Computed values

## Gd₄Al₄O₁₁ (gadolinium aluminum oxide) [No. 6]
DFT-r2SCAN results
average Gd Bader charge: 2.06 e
average Al Bader charge: 2.33 e
average O Bader charge: -1.60 e

## intermetallic MnRuRhAl [No. 216]
DFT-r2SCAN results
maximum spin moment within an atomic sphere: 3.53 Bohr magnetons

## intermetallic PtAu₄Zn₅ [No. 123]
DFT-r2SCAN results
first-neighbor distance r(Pt–Zn): 2.64 Å
first-neighbor distance r(Au–Zn): 2.73 Å

## intermetallic MnAu₄Sn [No. 123]
DFT-r2SCAN results
electronic density of states at the Fermi level N(E_F): 0.30 per eV per atom

## Li₂LaAlO₄ (lithium lanthanum aluminum oxide) [No. 121]
DFT-r2SCAN results
formation enthalpy: -2.99 eV/atom

## La₂Ga₃Ge (lanthanum gallium germanide) [No. 69]
DFT-r2SCAN results
absorptive part of the interband relative permittivity at 0.5 eV: 4.7
absorptive part of the interband relative permittivity at 0.75 eV: 4.4
absorptive part of the interband relative permittivity at 1 eV: 11
absorptive part of the interband relative permittivity at 1.25 eV: 26
absorptive part of the interband relative permittivity at 1.5 eV: 34
absorptive part of the interband relative permittivity at 2 eV: 16

## BaHgSnS4 [Ama2]
r2SCAN+rVV10 results
ΔE(VB1–VB2): 0.00 eV

## W₂MoTe₄Se₂ [No. 156]
r2SCAN+rVV10 results
total DOS at the Fermi energy calculated with SOC: 0.02 per eV per atom

## Pt₂AuTe₃ (platinum gold telluride) [No. 164]
DFT-r2SCAN results
absorptive part of the interband relative permittivity at 0.5 eV: 44
absorptive part of the interband relative permittivity at 0.75 eV: 44
absorptive part of the interband relative permittivity at 1 eV: 30
absorptive part of the interband relative permittivity at 1.25 eV: 27
absorptive part of the interband relative permittivity at 1.5 eV: 33
absorptive part of the interband relative permittivity at 2 eV: 30

## Ba2CuMn(P2O7)2 [P1]
r2SCAN+U results
volume: 13.2 Å^3/atom

## Sc₂Ni₈P (scandium nickel phosphide) [No. 38]
DFT-r2SCAN results
magnetic moment per atom: 0.11 μB per atom

## MnSc2NpO8 [Cmmm], 237Np Mössbauer spectrum
DFT-r2SCAN results
Np Mössbauer isomer shift with respect to NpAl₂: -60 mm/s